Computed values

- Al diffusion along the coincident-site Ru(0001)/TiN(111) heterointerface (N-terminated TiN), 16:13 coincidence cell, rotation angle 13.9°, TiN strained by 0.3% and 0.3%: r2SCAN (remark: this method missed its lab check; an idealized interface) energy of the substitutional Al above the most stable state of Al there 0.00 eV, energy of the pair of substitutional Al and a vacancy on Ru sites above the most stable state of Al there 0.77 eV